DFT results

| compound | space group | case | method | remark | solute-vacancy binding energy (positive if they attract) [eV] |
|---|---|---|---|---|---|
| titanium disilicide | Cmcm | lanthanum diffusing by the vacancy mechanism, Si-site substitution plus Si vacancy, a < c < b cell convention | RPBE on r2SCAN geometries | not checked against measurements | 2.37 |